Calculated properties

| Crystal | Space group | System | Theory | Remark | Result |
|---|---|---|---|---|---|
| Au₂InZr₂ | P4/mbm | cell and coordinates from the r²SCAN meta-GGA | LAK + Boltzmann transport with a constant relaxation time | the same calculation in r2SCAN missed its lab check on Hall coefficients for a constant mean free path; a component's sign depends on the scattering that is assumed; so anisotropic that a polycrystal's value can lie far from the mean | weak-field ordinary Hall coefficient at 295 K with the magnetic field along the a axis -0.819 ×10⁻¹⁰ m³/C; ordinary Hall coefficient R0 in the low-field limit (T = 295 K, H ∥ c, negative for electrons) -9.42 ×10⁻¹⁰ m³/C; 295 K ordinary Hall coeff. (low field, avg. over directions, − for electrons, + for holes) -3.69 ×10⁻¹⁰ m³/C |
| palladium silicide | P6̄2m | Hᵢ diffusion, quantum tunneling not included, direction of highest diffusivity, lying in the (001) plane, H₂ pressure of 1 bar, extrapolated from the dilute limit neglecting compound formation | RPBE + harmonic transition-state theory on rescaled r2SCAN geometries and vibrations | not checked against measurements | log₁₀ of the permeability Φ (atoms m⁻¹ s⁻¹) at 100 °C 6.2; log₁₀ of the permeability Φ (atoms m⁻¹ s⁻¹) at 400 °C 11.9; log₁₀ of the permeability Φ (atoms m⁻¹ s⁻¹) at 800 °C 14.6 |